Computed values

compound  symmetry  case  theory  remark  calculated smallest direct gap [eV]  expt.
ordered MoTe₀.₂₅S₁.₇₅  R3m  -  GFN1-xTB (tight binding)  doubtful: it relaxed to a cell whose proportions differ from the given one's by over 8%  1.381  -
Mg2GeO4  I-42d  -  DFT-HSE06  -  5.168  Mg2GeO4 (spinel, Fd-3m): optical gap = 5.1 eV (film, spectroscopic ellipsometry)
Sn₂HfSe₆  -  freestanding sheet  r2SCAN+rVV10  -  1.190  -
Be₃Hg₂S₄Se  I4̄m2  -  WC  -  1.246  -